Calculated properties

Compound, Symmetry, System, Functional, d_min(B-Si) [Å], d_min(B-Nb) [Å], Separation of the boron atom from the closest ideal B-neighboring silicon lattice site [Å]
NbSi2, "P6222, no. 180", "B_i center, energetically preferred site, B with 4 Si and 4 Nb neighbors", r2SCAN meta-GGA, 2.02, 2.62, 1.71